* amorphous InGaZnO4 of low density (4.75 g/cm³), Zn atom (neighbours O at 2.05, 2.06, 2.07, 2.08 and 2.17 Å; nearest metal Ga at 2.82 Å; 3.05 Å from the defect) at an O vacancy with one H 3.6 Å away (charge 0; as H on metal; the missing O was bonded to 1 In, 2 Ga and 1 Zn; the metals nearest to the vacant site are Ga at 1.8 Å, Zn at 2.7 Å, Ga at 3.0 Å, Ga at 3.4 Å and Ga at 3.7 Å): HSE06 on r2SCAN geometries (remark: a learned potential made the glass; this form is never the stable one in HSE06) integrated s spin density within the atom's PAW sphere 0.002 electrons, p-orbital spin population in the atom's PAW sphere 0.001 electrons, d-orbital spin population in the atom's PAW sphere 0.001 electrons